Simulation summary

- CrRaS2 (#129): DFT-PBEsol (remark: without LO-TO splitting) highest zone-center phonon frequency 321 cm⁻¹
- Pt2YGe2 (#129), external pressure of 9 GPa: DFT-PBEsol (remark: without LO-TO splitting) highest zone-center phonon frequency 305 cm⁻¹